{"compound": "Nb14RhPd", "space_group": "Cmmm", "method": "r2SCAN", "interband ε2 (3 eV)": 18, "interband ε2 (5 eV)": 16}
{"compound": "Cs2HgSn3Se8", "space_group": "P212121", "method": "r2SCAN+rVV10", "energy above hull [meV/atom]": 0.0, "cohesive energy [eV/atom]": 3.17, "density [g/cm³]": 5.17, "formation energy with spin-orbit coupling [eV/atom]": -0.722, "measured": "density 5.194 g/cm³ (orthorhombic, calculated from X-ray cell)"}
{"compound": "Pd6Bi2Te", "space_group": "Immm", "method": "r2SCAN", "nearest neighbours (Pd–Te) [Å]": 2.72, "nearest neighbours (Pd–Bi) [Å]": 2.75}
{"compound": "YMgHg2", "space_group": "Fm-3m", "method": "r2SCAN", "electrons per atom (filled shells, Y 4d)": 2.9, "band centre from the Fermi level (filled shells, Y 4d) [eV]": -2.34, "electrons per atom (filled shells, Hg 5d)": 9.9, "band centre from the Fermi level (filled shells, Hg 5d) [eV]": -7.98}
{"compound": "ZrTi", "space_group": "Amm2", "method": "r2SCAN", "states at the Fermi level [per eV per atom]": 0.82}
{"compound": "Hf2RhIrAs2", "space_group": "Pm", "method": "r2SCAN", "energy above hull [meV/atom]": 0.0, "cohesive energy [eV/atom]": 6.21, "density [g/cm³]": 11.9, "formation energy with spin-orbit coupling [eV/atom]": -1.033}
{"compound": "C21H14ClFO2", "space_group": "P-1", "method": "r2SCAN+rVV10", "energy above hull [meV/atom]": 249, "cohesive energy [eV/atom]": 5.31, "density [g/cm³]": 1.47}
{"compound": "Hf2MoPt", "space_group": "Fm-3m", "method": "r2SCAN", "elastic constant (C11) [GPa]": 330, "elastic constant (C12) [GPa]": 119, "elastic constant (C44) [GPa]": 80.6}
{"compound": "NaGa(SeO4)2", "space_group": "C2/m", "method": "HSE06", "theoretical least direct gap [eV]": 4.99, "theoretical band gap with spin-orbit coupling [eV]": 4.77}
{"compound": "TaVW4", "space_group": "P4/mmm", "method": "r2SCAN", "volume [Å³/atom]": 15.7}
{"compound": "PoCl6F2", "space_group": "P-1", "method": "r2SCAN+rVV10", "hole mass (at 2° from a) [m_e]": 2.1, "hole mass (at 3° from c) [m_e]": 32}
{"compound": "W3MoTe4Se4", "space_group": "P-6m2", "method": "r2SCAN+rVV10 shifted to the HSE06 gap", "refractive index at long wavelengths": 3.76, "electronic permittivity": 14.1, "refractive index at 589 nm": 4.35, "birefringence at long wavelengths": 0.767, "birefringence at 589 nm": 0.976, "onset of direct absorption at 1 per μm [eV]": 1.49}
{"compound": "Fe3Ni13", "space_group": "P-6m2", "method": "r2SCAN", "states at the Fermi level per eV per atom of its element (Fe 3d)": 0.30, "states at the Fermi level per eV per atom of its element (Ni 3d)": 0.72}
{"compound": "La2MnVS6", "space_group": "P21/c", "method": "r2SCAN", "electrons per atom (filled shells, La 5d)": 1.8, "electrons per atom (filled shells, La 4f)": 0.2, "band centre from the Fermi level (filled shells, La 4f) [eV]": -2.00, "electrons per atom (filled shells, Mn 3d)": 5.2, "band centre from the Fermi level (filled shells, Mn 3d) [eV]": -3.45, "electrons per atom (filled shells, V 3d)": 3.6}
{"compound": "Ag2ZnGa", "space_group": "Fm-3m", "method": "r2SCAN", "reflectance (450 nm) [%]": 76, "reflectance (550 nm) [%]": 72, "reflectance (633 nm) [%]": 73, "reflectance (650 nm) [%]": 73}
{"compound": "Na6Mo10O33", "space_group": "P-1", "method": "r2SCAN", "energy above hull [meV/atom]": 17, "cohesive energy [eV/atom]": 5.34, "density [g/cm³]": 4.00}